Compound; Space group; System; Method; Remark; Formation energy in the 0 charge state with the Fermi level at the valence band maximum [eV]; Formation energy in the -1 charge state with the Fermi level at the valence band maximum [eV]; Formation energy in the -2 charge state with the Fermi level at the valence band maximum [eV]
Y3Cu3Sb4; I-43d, No. 220; Cu_Y, in the growth limit that most favours this defect; r²SCAN with HSE06 band edges; further charges may be stable; 1.93; 1.94; 1.99